Computed values

formula	case	theory	remark	NQCC C_Q for ¹⁷O [MHz]
low-density a-InGaZnO₄ model with ρ = 5.24 g·cm⁻³	O atom (bonded to 1 In, 1 Ga and 2 Zn; to 1 In, 1 Ga and 1 Zn without the defect; 3.48 Å from the defect) at interstitial H (charge -1; as a hydroxyl; nearest metals Zn at 2.7 Å, In at 2.7 Å, Ga at 3.0 Å, Ga at 3.1 Å and In at 3.2 Å)	LAK on r2SCAN geometries	such values missed their lab check; a learned potential made the glass; metals trap two of the electrons, and in HSE06 such forms are almost never as stable as charge +1; includes a lasting rearrangement of the glass	3.00
a-InGaZnO (In:Ga:Zn = 2:2:1)	O atom (bonded to 2 In and 1 Ga; 3.27 Å from the defect) at interstitial H (charge +1; as a hydroxyl; nearest metals In at 2.4 Å, In at 2.6 Å, Ga at 2.7 Å, In at 3.1 Å and In at 3.3 Å)	LAK on r2SCAN geometries	such values missed their lab check; a learned potential made the glass; includes a lasting rearrangement of the glass	4.49